Simulation summary

r2SCAN+SOC run on Ag3Pt (Pm-3m, no. 221), indium-for-silver substitution (InAg), substitution level 1/24 (remark: doubtful: it includes the strain energy of another functional's geometry) finished: energy of substitution = -1.19 eV
DFT-PBEsol run on Ti4O5 (I4/m, no. 87), antimony-for-titanium substitution (SbTi), substitution level 1/16 finished: energy of substitution = 6.64 eV
DFT-PBEsol run on Sn2Ge9Si (P3m1, no. 156), aluminum-for-tin substitution (AlSn) (site 1 of 2), substitution level 1/8 (remark: doubtful) finished: energy of substitution = -0.11 eV
optB88-vdW run on ordered LaNiGe0.5Si0.5 (P4mm, no. 99), indium-for-silicon substitution (InSi), substitution level 1/4 (remark: doubtful: it includes the strain energy of another functional's geometry) finished: energy of substitution = 0.72 eV
MACE-MPA-0 (machine-learned potential) run on Rh3Y2Mg (P-3m1, no. 164), iridium-for-rhodium substitution (IrRh) (next to 4 Mg and 4 Y), substitution level 1/18 finished: energy of substitution = 0.32 eV
DFT-HSE06 run on InScTe3 (Cc, no. 9), lutetium-for-scandium substitution (LuSc), substitution level 1/6 (remark: doubtful: it includes the strain energy of another functional's geometry) finished: energy of substitution = -0.25 eV
DFT-PBEsol run on PtSSe, tellurium-for-selenium substitution (TeSe) (site 3 of 4) in a sheet, substitution level 1/12 finished: energy of substitution = 0.22 eV
DFT-r2SCAN run on CoMn2Ge (F-43m, no. 216), rhodium-for-germanium substitution (RhGe), substitution level 1/8 finished: energy of substitution = -0.16 eV
rMS-RPBEl run on AlTi2N MAX phase, molybdenum-for-aluminum substitution (MoAl), substitution level 1/8 (remark: doubtful: it includes the strain energy of another functional's geometry) finished: energy of substitution = 1.44 eV
N12 run on cubic TiSrO3, rhenium-for-strontium substitution (ReSr), substitution level 1/8 (remark: doubtful: it includes the strain energy of another functional's geometry) finished: energy of substitution = 11.61 eV
optB88-vdW run on Cu3Co2Hf3 (P31m, no. 157), iridium-for-cobalt substitution (IrCo), substitution level 1/6 (remark: doubtful: it includes the strain energy of another functional's geometry) finished: energy of substitution = -0.63 eV
r2SCAN+D3(BJ) run on Y2CI2, hafnium-for-yttrium substitution (HfY) in a sheet, substitution level 1/14 finished: energy of substitution = 0.61 eV